DFT results

We ran DFT (r2SCAN) on In2Ga3Al3N8 (Pm) (Pm order with 53% unlike pairs) and found that its energy difference ΔE with respect to the Pm arrangement having 60% dissimilar-atom pairs is -0.364 meV/atom.